Relaxed structures from a DFT study of a neutral Sb atom on Si's site in H-covered Si(001)-2×1

They can include metastable forms, forms that only their symmetry keeps from distorting, and reference structures, such as a clean host or a free molecule. Many lattices were held, and may come from another functional. Learned potentials proposed many of the starting structures, and made any amorphous part.

A slab (48 H, 1 Sb and 223 Si atoms, net moment 1 μB), relaxed in r2SCAN+rVV10 with the first 64 atoms held:
272
Lattice="15.3748 0 0 0 15.3748 0 0 0 32.5" pbc="T T F"
H 1.133 1.922 6
H 2.711 1.922 6
H 4.977 1.922 6
H 6.554 1.922 6
H 8.82 1.922 6
H 10.398 1.922 6
H 12.664 1.922 6
H 14.242 1.922 6
H 1.133 5.766 6
H 2.711 5.766 6
H 4.977 5.766 6
H 6.554 5.766 6
H 8.82 5.766 6
H 10.398 5.766 6
H 12.664 5.766 6
H 14.242 5.766 6
H 1.133 9.609 6
H 2.711 9.609 6
H 4.977 9.609 6
H 6.554 9.609 6
H 8.82 9.609 6
H 10.398 9.609 6
H 12.664 9.609 6
H 14.242 9.609 6
H 1.133 13.453 6
H 2.711 13.453 6
H 4.977 13.453 6
H 6.554 13.453 6
H 8.82 13.453 6
H 10.398 13.453 6
H 12.664 13.453 6
H 14.242 13.453 6
Si 0 1.922 6.968
Si 3.844 1.922 6.968
Si 7.687 1.922 6.968
Si 11.531 1.922 6.968
Si 0 5.766 6.968
Si 3.844 5.766 6.968
Si 7.687 5.766 6.968
Si 11.531 5.766 6.968
Si 0 9.609 6.968
Si 3.844 9.609 6.968
Si 7.687 9.609 6.968
Si 11.531 9.609 6.968
Si 0 13.453 6.968
Si 3.844 13.453 6.968
Si 7.687 13.453 6.968
Si 11.531 13.453 6.968
Si 0 0 8.327
Si 3.844 0 8.327
Si 7.687 0 8.327
Si 11.531 0 8.327
Si 0 3.844 8.327
Si 3.844 3.844 8.327
Si 7.687 3.844 8.327
Si 11.531 3.844 8.327
Si 0 7.687 8.327
Si 3.844 7.687 8.327
Si 7.687 7.687 8.327
Si 11.531 7.687 8.327
Si 0 11.531 8.327
Si 3.844 11.531 8.327
Si 7.687 11.531 8.327
Si 11.531 11.531 8.327
Si 1.922 0.001 9.678
Si 5.765 0 9.685
Si 9.609 0.001 9.679
Si 13.453 0 9.685
Si 1.922 3.844 9.679
Si 5.765 3.844 9.686
Si 9.609 3.844 9.679
Si 13.453 3.843 9.686
Si 1.922 7.687 9.679
Si 5.765 7.688 9.685
Si 9.609 7.688 9.68
Si 13.453 7.687 9.686
Si 1.922 11.53 9.678
Si 5.765 11.531 9.685
Si 9.609 11.531 9.679
Si 13.453 11.531 9.685
Si 1.923 1.922 11.034
Si 5.765 1.922 11.045
Si 9.61 1.923 11.034
Si 13.454 1.922 11.045
Si 1.922 5.765 11.033
Si 5.765 5.766 11.045
Si 9.609 5.766 11.034
Si 13.454 5.765 11.045
Si 1.922 9.609 11.034
Si 5.764 9.609 11.045
Si 9.609 9.61 11.034
Si 13.454 9.609 11.045
Si 1.922 13.453 11.028
Si 5.765 13.453 11.044
Si 9.61 13.453 11.033
Si 13.454 13.453 11.044
Si 0.009 1.922 12.397
Si 3.837 1.921 12.398
Si 7.694 1.923 12.397
Si 11.525 1.921 12.396
Si 0.008 5.765 12.397
Si 3.836 5.765 12.397
Si 7.693 5.766 12.396
Si 11.525 5.765 12.396
Si 0.008 9.61 12.397
Si 3.836 9.608 12.397
Si 7.693 9.611 12.396
Si 11.525 9.61 12.397
Si 0.01 13.453 12.392
Si 3.834 13.452 12.392
Si 7.694 13.453 12.395
Si 11.525 13.453 12.395
Si 7.699 0 13.753
Si 11.522 -0.001 13.753
Si 0.013 3.844 13.755
Si 3.833 3.844 13.756
Si 7.698 3.845 13.753
Si 11.523 3.844 13.754
Si 0.013 7.687 13.755
Si 3.832 7.686 13.755
Si 7.697 7.689 13.753
Si 11.523 7.687 13.753
Si 0.014 11.534 13.752
Si 3.829 11.532 13.752
Si 7.697 11.532 13.753
Si 11.521 11.532 13.753
Si 0.016 15.373 13.752
Si 3.831 15.371 13.752
Si 1.923 -0.001 15.136
Si 9.61 0 15.132
Si 1.923 3.844 15.137
Si 5.765 3.844 15.089
Si 9.611 3.843 15.131
Si 13.454 3.844 15.089
Si 1.921 7.686 15.138
Si 5.765 7.688 15.089
Si 9.61 7.691 15.13
Si 13.455 7.688 15.089
Si 1.922 11.53 15.137
Si 5.761 11.537 15.083
Si 9.61 11.534 15.132
Si 13.457 11.536 15.084
Si 5.763 15.37 15.084
Si 13.458 15.369 15.083
Si 5.756 1.916 16.429
Si 13.464 1.915 16.429
Si 5.763 5.767 16.44
Si 13.457 5.765 16.439
Si 5.755 9.617 16.429
Si 13.463 9.615 16.429
Si 5.764 13.453 16.439
Si 13.457 13.452 16.44
Si 1.924 1.922 16.504
Si 9.611 1.923 16.5
Si 1.922 5.765 16.505
Si 9.611 5.767 16.496
Si 1.922 9.608 16.505
Si 9.61 9.611 16.499
Si 1.923 13.452 16.503
Si 9.61 13.454 16.503
Si 3.878 1.923 17.832
Si 7.646 1.904 17.813
Si 11.575 1.907 17.813
Si 15.344 1.917 17.831
Si 3.879 5.767 17.834
Si 7.656 5.766 17.823
Si 11.565 5.766 17.823
Si 15.34 5.763 17.834
Si 3.876 9.613 17.832
Si 7.645 9.624 17.813
Si 11.573 9.627 17.814
Si 15.342 9.608 17.832
Si 3.878 13.454 17.831
Si 7.652 13.452 17.828
Si 11.568 13.453 17.828
Si 15.343 13.451 17.831
Si 3.89 0.001 19.19
Si 3.892 3.846 19.192
Si 7.606 3.829 19.16
Si 11.617 3.833 19.16
Si 15.328 3.84 19.191
Si 3.891 7.689 19.191
Si 7.603 7.699 19.161
Si 11.613 7.702 19.161
Si 15.327 7.684 19.193
Si 3.89 11.534 19.191
Si 7.635 11.533 19.189
Si 11.584 11.536 19.19
Si 15.329 11.529 19.19
Si 7.636 15.37 19.19
Si 11.584 15.372 19.189
Si 15.329 15.371 19.19
Si 9.613 3.668 20.328
Si 9.607 7.862 20.329
Si 9.61 11.551 20.442
Si 9.609 15.352 20.442
Si 1.921 0 20.452
Si 1.923 3.84 20.451
Si 1.921 7.691 20.451
Si 1.923 11.532 20.452
Si 5.762 11.536 20.644
Si 13.455 11.535 20.644
Si 5.764 15.371 20.644
Si 13.457 15.369 20.644
Si 5.762 3.841 20.655
Si 13.456 3.84 20.655
Si 5.763 7.69 20.655
Si 13.456 7.689 20.655
Si 1.921 1.92 21.772
Si 9.611 1.872 21.785
Si 1.921 5.765 21.764
Sb 9.608 5.764 21.775
Si 1.921 9.611 21.772
Si 9.607 9.657 21.786
Si 1.921 13.453 21.773
Si 9.609 13.451 21.779
Si 5.758 1.916 22.044
Si 13.459 1.914 22.043
Si 5.758 9.616 22.043
Si 13.458 9.614 22.044
Si 5.761 13.453 22.044
Si 13.456 13.452 22.044
Si 5.737 5.766 22.053
Si 13.479 5.763 22.052
Si 0.115 1.92 23.275
Si 3.727 1.92 23.276
Si 7.794 1.914 23.272
Si 11.425 1.911 23.274
Si 0.13 5.767 23.28
Si 3.711 5.764 23.28
Si 0.115 9.613 23.276
Si 3.727 9.612 23.276
Si 7.791 9.619 23.274
Si 11.423 9.617 23.274
Si 11.423 13.449 23.274
Si 0.112 13.454 23.275
Si 3.729 13.452 23.275
Si 7.794 13.455 23.273
Si 7.66 5.767 23.458
Si 11.555 5.762 23.458
Si 0.718 0 24.495
Si 0.717 3.84 24.497
Si 3.121 3.838 24.497
Si 8.404 3.803 24.538
Si 10.814 3.799 24.54
Si 0.719 7.694 24.497
Si 3.123 7.692 24.496
Si 8.401 7.731 24.54
Si 10.811 7.727 24.539
Si 0.718 11.534 24.495
Si 3.123 11.532 24.495
Si 8.404 11.537 24.495
Si 10.808 11.533 24.496
Si 3.122 15.373 24.495
Si 8.407 15.372 24.494
Si 10.81 15.368 24.495
H 0.18 0.004 25.887
H 3.659 0 25.888
H 7.869 0.011 25.886
H 11.346 0.003 25.888
H 7.896 3.749 25.941
H 11.324 3.746 25.942
H 0.176 3.847 25.888
H 3.661 3.843 25.889
H 0.178 7.689 25.888
H 3.662 7.684 25.888
H 7.891 7.784 25.942
H 11.32 7.78 25.941
H 0.181 11.532 25.888
H 3.66 11.529 25.888
H 7.868 11.528 25.888
H 11.345 11.52 25.888

A slab (48 H, 1 Sb and 223 Si atoms, net moment 1 μB), relaxed in r2SCAN+rVV10 with the first 64 atoms held:
272
Lattice="15.3748 0 0 0 15.3748 0 0 0 32.5" pbc="T T F"
H 1.133 1.922 6
H 2.711 1.922 6
H 4.977 1.922 6
H 6.554 1.922 6
H 8.82 1.922 6
H 10.398 1.922 6
H 12.664 1.922 6
H 14.242 1.922 6
H 1.133 5.766 6
H 2.711 5.766 6
H 4.977 5.766 6
H 6.554 5.766 6
H 8.82 5.766 6
H 10.398 5.766 6
H 12.664 5.766 6
H 14.242 5.766 6
H 1.133 9.609 6
H 2.711 9.609 6
H 4.977 9.609 6
H 6.554 9.609 6
H 8.82 9.609 6
H 10.398 9.609 6
H 12.664 9.609 6
H 14.242 9.609 6
H 1.133 13.453 6
H 2.711 13.453 6
H 4.977 13.453 6
H 6.554 13.453 6
H 8.82 13.453 6
H 10.398 13.453 6
H 12.664 13.453 6
H 14.242 13.453 6
Si 0 1.922 6.968
Si 3.844 1.922 6.968
Si 7.687 1.922 6.968
Si 11.531 1.922 6.968
Si 0 5.766 6.968
Si 3.844 5.766 6.968
Si 7.687 5.766 6.968
Si 11.531 5.766 6.968
Si 0 9.609 6.968
Si 3.844 9.609 6.968
Si 7.687 9.609 6.968
Si 11.531 9.609 6.968
Si 0 13.453 6.968
Si 3.844 13.453 6.968
Si 7.687 13.453 6.968
Si 11.531 13.453 6.968
Si 0 0 8.327
Si 3.844 0 8.327
Si 7.687 0 8.327
Si 11.531 0 8.327
Si 0 3.844 8.327
Si 3.844 3.844 8.327
Si 7.687 3.844 8.327
Si 11.531 3.844 8.327
Si 0 7.687 8.327
Si 3.844 7.687 8.327
Si 7.687 7.687 8.327
Si 11.531 7.687 8.327
Si 0 11.531 8.327
Si 3.844 11.531 8.327
Si 7.687 11.531 8.327
Si 11.531 11.531 8.327
Si 1.922 0.001 9.679
Si 5.765 0 9.684
Si 9.609 0 9.679
Si 13.453 0 9.681
Si 1.922 3.843 9.679
Si 5.766 3.843 9.685
Si 9.609 3.843 9.679
Si 13.453 3.843 9.685
Si 1.922 7.688 9.68
Si 5.765 7.687 9.685
Si 9.609 7.687 9.68
Si 13.453 7.687 9.685
Si 1.922 11.532 9.679
Si 5.765 11.532 9.685
Si 9.609 11.532 9.679
Si 13.453 11.532 9.685
Si 1.922 1.922 11.035
Si 5.766 1.921 11.045
Si 9.61 1.921 11.034
Si 13.453 1.919 11.041
Si 1.922 5.766 11.034
Si 5.766 5.765 11.044
Si 9.61 5.765 11.034
Si 13.453 5.765 11.043
Si 1.921 9.61 11.034
Si 5.765 9.61 11.044
Si 9.61 9.61 11.034
Si 13.453 9.61 11.043
Si 1.922 13.454 11.035
Si 5.765 13.454 11.045
Si 9.609 13.453 11.035
Si 13.453 13.456 11.041
Si 0.005 1.92 12.394
Si 3.838 1.92 12.397
Si 7.694 1.92 12.397
Si 11.527 1.918 12.394
Si 0.006 5.766 12.396
Si 3.838 5.764 12.396
Si 7.694 5.764 12.396
Si 11.526 5.764 12.396
Si 0.005 9.611 12.396
Si 3.837 9.611 12.396
Si 7.694 9.611 12.396
Si 11.525 9.61 12.396
Si 0.004 13.458 12.394
Si 3.838 13.455 12.397
Si 7.693 13.455 12.397
Si 11.527 13.456 12.395
Si 0.006 3.841 13.749
Si 11.527 3.839 13.748
Si 0.005 11.536 13.748
Si 11.526 11.534 13.749
Si 0.011 0.001 13.756
Si 3.834 0 13.757
Si 7.698 0 13.757
Si 11.521 0 13.756
Si 3.834 3.842 13.752
Si 7.699 3.842 13.753
Si 0.008 7.689 13.752
Si 3.832 7.688 13.75
Si 7.7 7.688 13.75
Si 11.523 7.687 13.752
Si 3.833 11.533 13.753
Si 7.698 11.533 13.752
Si 1.922 0.001 15.137
Si 5.766 0 15.095
Si 9.609 0 15.137
Si 13.453 0.001 15.092
Si 1.917 3.836 15.124
Si 5.766 3.839 15.089
Si 9.616 3.834 15.124
Si 13.454 3.843 15.091
Si 1.922 7.689 15.13
Si 5.766 7.688 15.085
Si 9.61 7.687 15.131
Si 13.453 7.688 15.093
Si 1.916 11.542 15.124
Si 5.765 11.536 15.089
Si 9.615 11.541 15.124
Si 13.453 11.533 15.091
Si 5.766 1.923 16.447
Si 13.454 1.923 16.442
Si 5.765 5.765 16.433
Si 13.453 5.765 16.442
Si 5.765 9.61 16.433
Si 13.452 9.611 16.442
Si 5.765 13.453 16.447
Si 13.453 13.453 16.442
Si 1.923 1.924 16.505
Si 9.611 1.921 16.505
Si 1.906 5.758 16.486
Si 9.625 5.756 16.486
Si 1.905 9.62 16.486
Si 9.624 9.618 16.486
Si 1.922 13.455 16.505
Si 9.61 13.453 16.505
Si 3.877 1.923 17.836
Si 7.656 1.916 17.834
Si 11.565 1.923 17.832
Si 15.343 1.921 17.831
Si 3.863 5.732 17.802
Si 7.668 5.726 17.8
Si 11.566 5.764 17.834
Si 15.34 5.762 17.834
Si 7.666 9.644 17.801
Si 11.565 9.613 17.834
Si 15.339 9.612 17.833
Si 3.862 9.65 17.801
Si 3.876 13.46 17.834
Si 7.654 13.454 17.835
Si 11.564 13.455 17.832
Si 15.342 13.453 17.831
Si 3.73 7.693 19.072
Si 7.798 7.683 19.072
Si 3.891 0.004 19.199
Si 11.578 0.002 19.19
Si 15.329 -0.001 19.189
Si 3.886 3.84 19.201
Si 7.647 3.834 19.2
Si 11.582 3.843 19.192
Si 15.325 3.842 19.192
Si 11.594 7.689 19.19
Si 15.309 7.687 19.189
Si 3.884 11.542 19.2
Si 7.645 11.536 19.201
Si 11.581 11.534 19.191
Si 15.324 11.532 19.191
Si 7.64 15.372 19.199
Si 1.92 0.002 20.455
Si 9.611 0 20.455
Si 1.916 3.84 20.457
Si 9.616 3.838 20.457
Si 1.879 7.69 20.477
Si 9.649 7.686 20.478
Si 1.915 11.539 20.457
Si 9.615 11.537 20.457
Si 13.453 0.001 20.64
Si 13.454 3.844 20.649
Si 13.452 11.533 20.649
Si 5.766 0.001 20.656
Si 5.767 3.804 20.651
Sb 5.764 7.688 20.668
Si 13.452 7.688 20.654
Si 5.764 11.572 20.651
Si 1.919 1.92 21.78
Si 9.613 1.918 21.781
Si 1.92 5.757 21.784
Si 9.611 5.753 21.785
Si 1.918 9.623 21.784
Si 9.609 9.62 21.784
Si 1.918 13.458 21.781
Si 9.612 13.457 21.781
Si 13.453 1.918 22.037
Si 13.453 5.765 22.046
Si 13.45 9.611 22.045
Si 13.452 13.458 22.037
Si 5.766 1.906 22.068
Si 5.764 13.47 22.068
Si 5.767 5.599 22.192
Si 5.762 9.777 22.193
Si 0.104 1.92 23.273
Si 3.723 1.919 23.287
Si 7.81 1.92 23.288
Si 11.428 1.914 23.274
Si 3.696 5.744 23.328
Si 7.836 5.744 23.33
Si 0.108 5.766 23.284
Si 11.423 5.761 23.285
Si 0.105 9.616 23.284
Si 3.692 9.632 23.328
Si 7.833 9.633 23.329
Si 11.421 9.61 23.284
Si 0.103 13.463 23.273
Si 3.721 13.456 23.289
Si 7.808 13.457 23.287
Si 11.427 13.457 23.274
Si 0.708 0.004 24.5
Si 3.112 0.001 24.506
Si 8.418 0.001 24.507
Si 0.69 3.836 24.505
Si 3.09 3.818 24.532
Si 8.444 3.818 24.534
Si 10.844 3.83 24.506
Si 0.709 7.691 24.504
Si 3.116 7.688 24.526
Si 8.411 7.689 24.526
Si 10.818 7.686 24.504
Si 0.687 11.546 24.505
Si 10.84 11.54 24.505
Si 3.087 11.558 24.534
Si 8.44 11.559 24.533
Si 10.823 15.373 24.5
H 0.165 0.005 25.891
H 3.648 -0.001 25.9
H 7.882 0.002 25.9
H 0.137 3.839 25.892
H 3.627 3.817 25.925
H 7.907 3.819 25.926
H 11.396 3.83 25.893
H 0.172 7.692 25.897
H 3.65 7.687 25.919
H 7.878 7.69 25.92
H 11.355 7.685 25.897
H 0.134 11.546 25.892
H 11.393 11.537 25.892
H 3.624 11.555 25.926
H 7.903 11.56 25.925
H 11.365 15.371 25.891

A slab (48 H, 1 Sb and 223 Si atoms, net moment 1 μB), relaxed in r2SCAN+rVV10 with the first 64 atoms held:
272
Lattice="15.3748 0 0 0 15.3748 0 0 0 32.5" pbc="T T F"
H 1.133 1.922 6
H 2.711 1.922 6
H 4.977 1.922 6
H 6.554 1.922 6
H 8.82 1.922 6
H 10.398 1.922 6
H 12.664 1.922 6
H 14.242 1.922 6
H 1.133 5.766 6
H 2.711 5.766 6
H 4.977 5.766 6
H 6.554 5.766 6
H 8.82 5.766 6
H 10.398 5.766 6
H 12.664 5.766 6
H 14.242 5.766 6
H 1.133 9.609 6
H 2.711 9.609 6
H 4.977 9.609 6
H 6.554 9.609 6
H 8.82 9.609 6
H 10.398 9.609 6
H 12.664 9.609 6
H 14.242 9.609 6
H 1.133 13.453 6
H 2.711 13.453 6
H 4.977 13.453 6
H 6.554 13.453 6
H 8.82 13.453 6
H 10.398 13.453 6
H 12.664 13.453 6
H 14.242 13.453 6
Si 0 1.922 6.968
Si 3.844 1.922 6.968
Si 7.687 1.922 6.968
Si 11.531 1.922 6.968
Si 0 5.766 6.968
Si 3.844 5.766 6.968
Si 7.687 5.766 6.968
Si 11.531 5.766 6.968
Si 0 9.609 6.968
Si 3.844 9.609 6.968
Si 7.687 9.609 6.968
Si 11.531 9.609 6.968
Si 0 13.453 6.968
Si 3.844 13.453 6.968
Si 7.687 13.453 6.968
Si 11.531 13.453 6.968
Si 0 0 8.327
Si 3.844 0 8.327
Si 7.687 0 8.327
Si 11.531 0 8.327
Si 0 3.844 8.327
Si 3.844 3.844 8.327
Si 7.687 3.844 8.327
Si 11.531 3.844 8.327
Si 0 7.687 8.327
Si 3.844 7.687 8.327
Si 7.687 7.687 8.327
Si 11.531 7.687 8.327
Si 0 11.531 8.327
Si 3.844 11.531 8.327
Si 7.687 11.531 8.327
Si 11.531 11.531 8.327
Si 1.922 0 9.676
Si 5.766 0 9.685
Si 9.609 0 9.679
Si 13.453 -0.001 9.685
Si 1.922 3.843 9.678
Si 5.765 3.843 9.685
Si 9.609 3.843 9.68
Si 13.453 3.843 9.685
Si 1.922 7.688 9.678
Si 5.765 7.688 9.686
Si 9.609 7.687 9.68
Si 13.453 7.687 9.686
Si 1.922 11.532 9.679
Si 5.765 11.532 9.686
Si 9.609 11.532 9.68
Si 13.453 11.531 9.686
Si 1.922 1.919 11.03
Si 5.766 1.922 11.046
Si 9.609 1.921 11.035
Si 13.453 1.921 11.045
Si 1.922 5.765 11.032
Si 5.764 5.765 11.045
Si 9.609 5.765 11.034
Si 13.453 5.765 11.045
Si 1.922 9.609 11.033
Si 5.764 9.61 11.045
Si 9.609 9.61 11.034
Si 13.453 9.609 11.045
Si 1.922 13.455 11.031
Si 5.766 13.454 11.046
Si 9.609 13.454 11.035
Si 13.452 13.453 11.046
Si 0.009 1.918 12.394
Si 3.834 1.918 12.394
Si 7.695 1.921 12.399
Si 11.524 1.919 12.398
Si 0.008 5.764 12.396
Si 3.835 5.764 12.396
Si 7.693 5.765 12.396
Si 11.525 5.763 12.396
Si 0.007 9.61 12.396
Si 3.835 9.61 12.396
Si 7.693 9.611 12.397
Si 11.524 9.609 12.397
Si 0.008 13.456 12.394
Si 3.834 13.456 12.394
Si 7.694 13.455 12.398
Si 11.523 13.453 12.398
Si 0.016 3.839 13.749
Si 3.827 3.839 13.749
Si 0.015 11.535 13.749
Si 3.826 11.535 13.749
Si 0.01 0 13.756
Si 3.831 0 13.756
Si 7.697 0.001 13.758
Si 7.697 3.844 13.754
Si 11.521 3.842 13.753
Si 0.012 7.687 13.752
Si 3.829 7.687 13.752
Si 7.695 7.688 13.751
Si 11.521 7.686 13.752
Si 7.696 11.532 13.754
Si 11.52 11.53 13.754
Si 11.519 15.373 13.757
Si 1.92 -0.001 15.137
Si 5.763 0.001 15.092
Si 9.608 -0.001 15.138
Si 1.921 3.84 15.136
Si 5.758 3.833 15.08
Si 9.609 3.84 15.135
Si 13.459 3.831 15.08
Si 1.921 7.686 15.137
Si 5.762 7.688 15.087
Si 9.608 7.686 15.128
Si 13.454 7.686 15.087
Si 1.92 11.533 15.137
Si 5.757 11.543 15.08
Si 9.607 11.533 15.136
Si 13.458 11.541 15.081
Si 13.452 15.373 15.092
Si 5.76 1.921 16.443
Si 13.453 1.919 16.443
Si 5.746 5.755 16.422
Si 13.47 5.753 16.422
Si 5.745 9.62 16.422
Si 13.469 9.619 16.423
Si 5.76 13.455 16.444
Si 13.453 13.453 16.444
Si 1.919 1.921 16.506
Si 9.607 1.922 16.508
Si 1.921 5.763 16.504
Si 9.608 5.768 16.499
Si 1.919 9.609 16.504
Si 9.607 9.605 16.499
Si 1.919 13.452 16.506
Si 9.607 13.451 16.508
Si 3.873 1.921 17.834
Si 7.649 1.918 17.832
Si 11.563 1.919 17.831
Si 15.34 1.917 17.834
Si 7.635 5.732 17.802
Si 11.58 5.734 17.802
Si 3.873 5.763 17.834
Si 15.342 5.759 17.834
Si 3.872 9.614 17.833
Si 7.634 9.64 17.802
Si 11.579 9.642 17.802
Si 15.341 9.61 17.835
Si 3.873 13.456 17.835
Si 7.649 13.454 17.832
Si 11.563 13.456 17.833
Si 15.339 13.452 17.835
Si 7.458 7.686 19.085
Si 11.754 7.688 19.085
Si 3.887 0.001 19.195
Si 7.633 -0.001 19.195
Si 11.579 0.001 19.195
Si 3.886 3.843 19.193
Si 7.626 3.836 19.196
Si 11.589 3.839 19.195
Si 15.328 3.838 19.193
Si 3.872 7.689 19.188
Si 15.341 7.684 19.189
Si 3.885 11.534 19.193
Si 7.624 11.534 19.196
Si 11.586 11.538 19.197
Si 15.326 11.53 19.194
Si 15.324 15.372 19.195
Si 9.606 -0.001 20.449
Si 9.608 3.798 20.437
Sb 9.606 7.687 20.448
Si 9.604 11.576 20.438
Si 1.918 0.001 20.455
Si 1.92 3.841 20.456
Si 1.919 7.687 20.46
Si 1.918 11.533 20.456
Si 5.76 -0.001 20.651
Si 5.756 3.836 20.652
Si 13.457 3.835 20.653
Si 5.716 7.688 20.675
Si 13.496 7.685 20.675
Si 5.754 11.537 20.653
Si 13.456 11.537 20.654
Si 13.451 15.373 20.652
Si 1.919 1.921 21.778
Si 9.606 1.904 21.783
Si 1.919 5.762 21.776
Si 1.917 9.612 21.776
Si 1.917 13.454 21.777
Si 9.605 13.469 21.784
Si 9.607 5.601 21.893
Si 9.603 9.773 21.894
Si 5.759 1.918 22.052
Si 13.453 1.917 22.053
Si 5.752 5.752 22.054
Si 13.458 5.751 22.055
Si 5.751 9.622 22.056
Si 13.457 9.62 22.055
Si 5.757 13.455 22.052
Si 13.451 13.455 22.053
Si 0.112 1.921 23.28
Si 3.726 1.918 23.281
Si 7.793 1.919 23.28
Si 11.418 1.914 23.281
Si 7.763 5.745 23.328
Si 11.448 5.741 23.331
Si 0.116 5.763 23.284
Si 3.72 5.761 23.286
Si 0.114 9.612 23.284
Si 3.718 9.61 23.285
Si 7.762 9.632 23.332
Si 11.446 9.629 23.33
Si 0.11 13.455 23.28
Si 3.723 13.451 23.28
Si 7.792 13.457 23.28
Si 11.416 13.454 23.283
Si 0.715 0 24.502
Si 8.4 0.001 24.501
Si 0.717 3.84 24.504
Si 3.121 3.837 24.504
Si 8.399 3.82 24.534
Si 10.81 3.816 24.535
Si 0.713 7.687 24.502
Si 3.118 7.685 24.502
Si 8.402 7.687 24.503
Si 10.806 7.685 24.504
Si 0.713 11.535 24.503
Si 3.117 11.533 24.504
Si 8.397 11.557 24.537
Si 10.809 11.553 24.537
Si 3.119 15.372 24.501
Si 10.805 15.372 24.503
H 0.176 0.002 25.894
H 7.862 0.001 25.893
H 0.176 3.843 25.895
H 3.661 3.839 25.896
H 7.867 3.798 25.928
H 11.341 3.789 25.93
H 0.175 7.688 25.894
H 3.656 7.686 25.895
H 7.879 7.686 25.901
H 11.329 7.686 25.902
H 0.173 11.533 25.895
H 3.657 11.529 25.896
H 7.866 11.583 25.931
H 11.34 11.575 25.932
H 3.658 15.37 25.893
H 11.343 15.371 25.895
